Compound & Space group & Functional & Result \\
\hline
Sc$_6$HfS$_8$ & Fm-3m, no. 225 & r²SCAN & absorptive part of the interband relative permittivity at 0.5 eV 39; absorptive part of the interband relative permittivity at 0.75 eV 14; absorptive part of the interband relative permittivity at 1 eV 5.0; absorptive part of the interband relative permittivity at 1.25 eV 3.1; absorptive part of the interband relative permittivity at 1.5 eV 3.6; absorptive part of the interband relative permittivity at 2 eV 1.9 \\
plumboselite (Pb$_3$O$_2$(SeO$_3$)) & Cmc2$_1$, no. 36 & r2SCAN+rVV10 & 6s orbital population per Pb atom (occupied states) 1.7; occupied Pb 6s band centre relative to the VBM -5.85 eV; 6p orbital population per Pb atom (occupied states) 1.1; occupied Pb 6p band centre relative to the VBM -2.77 eV; 4p orbital population per Se atom (occupied states) 2.1; occupied Se 4p band centre relative to the VBM -5.25 eV \\
CsPbNpO$_6$ & Imma, no. 74 & r²SCAN & b-axis electron effective mass 23 m0 \\
La$_2$Pd$_4$AuGa$_3$ & P-4m2, no. 115 & r²SCAN & color coordinate L* 77; color coordinate a* 3; CIELAB b* 3; CIE 1976 a,b chroma 4 \\
CrFe$_2$GaN & C2/m, no. 12 & r²SCAN & nearest-neighbour bond length d(Fe–N) 1.92 Å; nearest-neighbour bond length d(Cr–N) 1.97 Å; nearest-neighbour bond length d(Cr–Ga) 2.64 Å \\
Rb$_2$KPa$_3$S$_8$ & R3m, no. 160 & r2SCAN+rVV10 & calculated energy gap for the semiconducting spin direction 2.60 eV \\
ScCoNiSn & F-43m, no. 216 & r²SCAN & DOS at E$_F$ with SOC 0.23 per eV per atom \\
Zr3Mn8In & P3m1 & r²SCAN & avg. Bader vol. (Zr) 16.0 Å³; avg. Bader vol. (Mn) 16.1 Å³; avg. Bader vol. (In) 21.4 Å³ \\
La3Mg4Ga4 & Immm & r²SCAN & nearest-neighbour Ga–Ga distance 2.68 Å; nearest-neighbour bond length d(Mg–Ga) 2.80 Å; nearest-neighbour bond length d(La–Ga) 3.27 Å \\
Ca$_2$PdGa & P2$_1$/m, no. 11 & r²SCAN & 4d orbital population per Pd atom (occupied states) 9.5; E$_F$-referenced center of mass of the occupied Pd 4d partial DOS -3.16 eV; 4s orbital population per Ga atom (occupied states) 1.6; E$_F$-referenced center of mass of the occupied Ga 4s partial DOS -6.19 eV; 4p orbital population per Ga atom (occupied states) 3.0; E$_F$-referenced center of mass of the occupied Ga 4p partial DOS -1.79 eV \\
C12H13ClN2OS & P-1 & HSE & calculated lowest direct bandgap 4.22 eV; calculated electronic band gap E$_g$ with SOC included 4.21 eV \\
Ba$_2$Pd$_3$CuSn$_4$ & P-4m2, no. 115 & r²SCAN & Ba-5d N(E$_F$) per eV per Ba atom 0.55; Pd-4d N(E$_F$) per eV per Pd atom 0.25; Cu-3d N(E$_F$) per eV per Cu atom 0.13; Sn-5s N(E$_F$) per eV per Sn atom 0.047; Sn-5p N(E$_F$) per eV per Sn atom 0.62 \\
ScMgAg$_4$ & C2/m, no. 12 & r²SCAN & volume-normalized absorption cross section of a small nanosphere in water (400–700 nm) 20 μm²/μm³; volume-normalized absorption cross section of a small nanosphere in water (700–1350 nm) 6.4 μm²/μm³ \\
Na$_3$ScTi$_2$Se$_6$ & C2/m, no. 12 & r²SCAN & splitting between the top valence band and the next same-spin band 0.00 eV \\
Rb3LiOsO4 & C2/c & r²SCAN & avg. Bader vol. (Rb) 24.9 Å³; avg. Bader vol. (Li) 2.9 Å³; avg. Bader vol. (Os) 20.0 Å³; avg. Bader vol. (O) 16.5 Å³ \\
C$_5$H$_3$N$_2$S$_2$ & P2$_1$, no. 4 & r2SCAN+rVV10 & elastic stiffness constant C$_{11}$ 24.9 GPa; elastic stiffness constant C$_{12}$ 3.0 GPa; elastic stiffness constant C$_{13}$ 5.2 GPa; elastic stiffness constant C$_{22}$ 43.3 GPa; elastic stiffness constant C$_{23}$ 9.5 GPa; elastic stiffness constant C$_{33}$ 33.1 GPa \\